First-principles data

(101) surface of α-cristobalite SiO2 bearing 2.4 trimethylsiloxy and 2.4 OH groups per square nanometer, Si atom (in a molecule with no bond to the surface; bonded to 3 O and C) of intact adsorbed (3-aminopropyl)triethoxysilane, at a coverage of 0.61/nm²
functional: r2SCAN ΔSCF on r2SCAN+rVV10 geometries
remark: its lab check passed, but had no case like this; one of several forms of this termination
BE(Si 2p3/2) relative to E_vac of the surface prior to adsorption (single-line experimental calibration): 106.50 eV
ΔBE(Si 2p3/2) vs. the substrate peak: -1.34 eV
initial-state term of ΔE_B(Si 2p3/2) relative to the substrate line: -1.20 eV
Si 2p3/2 core-level shift from the substrate line (final-state part only): -0.14 eV

adsorbate-free (100) surface of Si0.5Ge0.5 with p(2×2)-ordered tilted dimers, surface Si atom (bonded to Si and Ge, and to 2 O of the adsorbate; 2.8 Å below the adsorbate-free surface's top heavy atom; one of 2 alike) beside reacted O3 (split into 3 × O (on Si)), at a coverage of 0.82/nm²
functional: PBEsol ΔSCF on r2SCAN+rVV10 geometries
remark: one random arrangement of the alloy; other products may be lower
BE(Si 2p3/2) relative to E_vac of the surface prior to adsorption (single-line experimental calibration): 105.51 eV
ΔBE(Si 2p3/2) vs. the substrate peak: 1.22 eV

pristine CoSi2(111) terminated by a complete Si–Co–Si triple layer, surface Si atom (bonded to 3 Co and 3 Si, and to W of the adsorbate; level with the adsorbate-free surface's top heavy atom) beside reacted WCl6 (split into Cl5W (on Co and Si) and Cl (on Si)), at a coverage of 0.91/nm²
functional: r2SCAN ΔSCF on r2SCAN+rVV10 geometries
remark: its lab check passed, but had no case like this; other products may be lower
Si 2p3/2 binding energy (referenced to the Fermi level, calibrated to one measured line): 98.71 eV
ΔBE(Si 2p3/2) vs. the substrate peak: -0.68 eV
initial-state term of ΔE_B(Si 2p3/2) relative to the substrate line: -0.34 eV
Si 2p3/2 core-level shift from the substrate line (final-state part only): -0.34 eV

amorphous HfO2 with 6.7 OH per nm², Si atom (bonded to 3 H and N) of intact adsorbed SiH3(NMe2), coverage 0.84 per nm²
functional: HSE06 ΔSCF on r2SCAN+rVV10 geometries
remark: its lab check passed, but had no case like this; one small patch, and a learned potential made the glass
BE(Si 2p3/2) relative to E_vac of the surface prior to adsorption (single-line experimental calibration): 105.98 eV